First-principles data

- MgBe2Zn2S5 in R3m: GGA-PBEsol frequency of the lowest Γ-point optical mode (negative values denote imaginary frequencies) 45.78 cm-1
- CoCuAl2 in Fm-3m: SevenNet-0 (machine-learned potential) frequency of the lowest Γ-point optical mode (negative values denote imaginary frequencies) 102.0 cm-1
- orthorhombic LaYNiCu in Amm2, no. 38: GGA-PBEsol frequency of the lowest Γ-point optical mode (negative values denote imaginary frequencies) 94.29 cm-1
- Ti4NbGe3 in I4/mcm: GGA-PBEsol frequency of the lowest Γ-point optical mode (negative values denote imaginary frequencies) 107.5 cm-1
- tetragonal BaCaPt in P4/nmm, no. 129: MACE-MPA-0 (machine-learned potential) frequency of the lowest Γ-point optical mode (negative values denote imaginary frequencies) 42.87 cm-1
- monoclinic AgBS$_2$ in P2$_1$, no. 4: PET-OMat-S (machine-learned potential) frequency of the lowest Γ-point optical mode (negative values denote imaginary frequencies) 35.27 cm-1
- hexagonal HfCo$_6$Si$_6$ in P6/mmm, no. 191: PET-OMat-S (machine-learned potential) frequency of the lowest Γ-point optical mode (negative values denote imaginary frequencies) -91.69 cm-1
- tetragonal Zr$_4$Ag$_3$ in I4/mmm, no. 139: EAM (force field) frequency of the lowest Γ-point optical mode (negative values denote imaginary frequencies) 69.43 cm-1
- trigonal Y$_2$ZrN$_3$ in P-3m1, no. 164: GGA-PBEsol frequency of the lowest Γ-point optical mode (negative values denote imaginary frequencies) 134.2 cm-1
- hexagonal Sr$_2$Au$_2$PAs in P-6m2, no. 187: MACE-MPA-0 (machine-learned potential) frequency of the lowest Γ-point optical mode (negative values denote imaginary frequencies) 53.27 cm-1
- FeNi2 in I41/amd: EAM (force field) frequency of the lowest Γ-point optical mode (negative values denote imaginary frequencies) 142.1 cm-1
- tetragonal RhCoP in P4/nmm, no. 129: PET-OMat-S (machine-learned potential) frequency of the lowest Γ-point optical mode (negative values denote imaginary frequencies) 110.2 cm-1
- hexagonal VNbCSn in P-6m2, no. 187: GGA-PBEsol frequency of the lowest Γ-point optical mode (negative values denote imaginary frequencies) 75.99 cm-1
- NbCo3 in Pmmn: MACE-MPA-0 (machine-learned potential) frequency of the lowest Γ-point optical mode (negative values denote imaginary frequencies) 104.5 cm-1
- tetragonal La$_2$Sc$_2$BiSb in I4mm, no. 107: SevenNet-0 (machine-learned potential) frequency of the lowest Γ-point optical mode (negative values denote imaginary frequencies) 44.01 cm-1
- monoclinic AuSbTe in C2/c, no. 15: GGA-PBEsol (remark: doubtful: it relaxed to a cell whose proportions differ from the given one's by over 8%) frequency of the lowest Γ-point optical mode (negative values denote imaginary frequencies) 35.65 cm-1
- monoclinic Sr$_3$In$_4$Ga$_2$ in C2/m, no. 12: GGA-PBEsol frequency of the lowest Γ-point optical mode (negative values denote imaginary frequencies) 37.18 cm-1
- monoclinic FrAsSe$_3$ in P2$_1$, no. 4: PET-MAD-S 1.6 (machine-learned potential) frequency of the lowest Γ-point optical mode (negative values denote imaginary frequencies) 31.66 cm-1
- orthorhombic Mg$_3$ZrPt$_2$ in Pmc2$_1$, no. 26: GGA-PBEsol frequency of the lowest Γ-point optical mode (negative values denote imaginary frequencies) 43.68 cm-1
- monoclinic Hf$_6$CN$_5$ in C2/m, no. 12: MACE-MPA-0 (machine-learned potential) frequency of the lowest Γ-point optical mode (negative values denote imaginary frequencies) 88.76 cm-1
- monoclinic CdHgZn$_2$Te$_4$ in Cm, no. 8: GGA-PBEsol frequency of the lowest Γ-point optical mode (negative values denote imaginary frequencies) 21.99 cm-1
- orthorhombic Hf$_5$NbRu$_6$ in Immm, no. 71: GGA-PBEsol frequency of the lowest Γ-point optical mode (negative values denote imaginary frequencies) 97.00 cm-1
- MgCd3STe3 in P3m1: GGA-PBEsol frequency of the lowest Γ-point optical mode (negative values denote imaginary frequencies) 23.14 cm-1
- trigonal TlCrVI$_6$ in P312, no. 149: MACE-MPA-0 (machine-learned potential) frequency of the lowest Γ-point optical mode (negative values denote imaginary frequencies) 23.66 cm-1